With DFT-r2SCAN, we obtain for the (010) surface of MnFe6Al3 in P21/m a γ_surf of 2.0 J/m^2.
With DFT-r2SCAN, we obtain for a (110)-oriented monoclinic HfGe2O6 surface in C2/c a γ_surf of 0.9 J/m^2.
With DFT-r2SCAN, we obtain for the (101) surface of Nb4FeP in I422 a γ_surf of 2.5 J/m^2.
With DFT-r2SCAN, we obtain for a (101)-oriented tetragonal CaAg9Al2 surface in I4_1/amd a γ_surf of 1.0 J/m^2.
Calculations on a (001)-oriented monoclinic Ag4HgGe2S7 surface in Cc with DFT-r2SCAN yield a γ_surf of 0.3 J/m^2.
With r2SCAN+rVV10, we obtain for the (10-14) surface of KNa2YI6 in R3 a γ_surf of 0.2 J/m^2.
With r2SCAN+rVV10, we obtain for the (101) surface of ZrTaP in Pnma a γ_surf of 2.4 J/m^2.
Calculations on the (51-1) surface of Fe8Co2Ga in C2/m with DFT-r2SCAN yield a γ_surf of 2.4 J/m^2.
Calculations on a (110)-oriented tetragonal Ta2Be surface in I4/mcm with DFT-r2SCAN yield a γ_surf of 3.1 J/m^2.
Calculations on a (10-1)-oriented monoclinic CaPrNi2O6 surface in P2_1/m with DFT-r2SCAN yield a γ_surf of 1.5 J/m^2.
With DFT-r2SCAN, we obtain for a (001)-oriented surface of monoclinic Rb2CN2 (rubidium carbodiimide) in C2/m a γ_surf of 0.2 J/m^2.
With r2SCAN+rVV10, we obtain for a (210)-oriented surface of orthorhombic K2BiF5 (potassium pentafluorobismuthate(III)) in Pnma a γ_surf of 0.3 J/m^2.
With DFT-r2SCAN, we obtain for a (112)-oriented tetragonal Cu4ZrSe4 surface in I-42m a γ_surf of 0.5 J/m^2.
With DFT-r2SCAN, we obtain for the (100) surface of B2 TiOs in Pm-3m a γ_surf of 3.4 J/m^2.
Calculations on the (001) surface of ScRh2Si2 in I4/mmm with DFT-r2SCAN yield a γ_surf of 1.6 J/m^2.
Calculations on a (010)-oriented CaFeSi2O6 hedenbergite surface with DFT-r2SCAN yield a γ_surf of 0.9 J/m^2.
With DFT-r2SCAN, we obtain for a (100)-oriented half-Heusler PrPdBi surface (remark: may be polar) a γ_surf of 1.0 J/m^2.
With DFT-r2SCAN, we obtain for a (112)-oriented tetragonal Ti5SnSb2 surface in I4/mcm a γ_surf of 1.2 J/m^2.
With DFT-r2SCAN, we obtain for a (20-21)-oriented hexagonal LaRh3PtB surface in P6/mmm a γ_surf of 1.7 J/m^2.
Calculations on a (111)-oriented orthorhombic Li2B2S5 surface in Cmcm with r2SCAN+rVV10 yield a γ_surf of 0.2 J/m^2.
Calculations on a (011)-oriented monoclinic Ni3PtSi4 surface in P2_1/m (spin-unpolarized) with DFT-r2SCAN yield a γ_surf of 1.8 J/m^2.
Calculations on a (102)-oriented tetragonal ordered ZnSe0.75S0.25 surface in I-42m with DFT-r2SCAN yield a γ_surf of 0.5 J/m^2.
With DFT-r2SCAN, we obtain for the (10-11) surface of TiVGaN in P-3m1 a γ_surf of 1.9 J/m^2.
Calculations on the (11-29) surface of Ca3Mg2Ni13 in R-3m with DFT-r2SCAN yield a γ_surf of 1.6 J/m^2.
With DFT-r2SCAN, we obtain for a (0001)-oriented surface of rhombohedral Mg2NCl (magnesium nitride chloride) in R-3m a γ_surf of 0.4 J/m^2.
With r2SCAN+rVV10, we obtain for a (10-11)-oriented rhombohedral ordered HgTe0.8Se0.2 surface in R3m a γ_surf of 0.3 J/m^2.
With DFT-r2SCAN, we obtain for a (131)-oriented surface of orthorhombic Mg3V2O8 (magnesium orthovanadate) in Cmce a γ_surf of 1.0 J/m^2.
With DFT-r2SCAN, we obtain for a (011)-oriented orthorhombic Y3Cu9Al2 surface in Immm a γ_surf of 1.4 J/m^2.
Calculations on the (11-20) surface of Sc2Mn3Cu9As7 in P-6 with DFT-r2SCAN yield a γ_surf of 0.9 J/m^2.
Calculations on the (10-1) surface of LiVMoO6 in Cm with DFT-r2SCAN yield a γ_surf of 0.5 J/m^2.
Calculations on a (211)-oriented cubic Hg3Te2Cl2 surface in I2_13 with r2SCAN+rVV10 yield a γ_surf of 0.4 J/m^2.
With r2SCAN+rVV10, we obtain for the (100) surface of TiSn2O4 in P42/mbc a γ_surf of 0.5 J/m^2.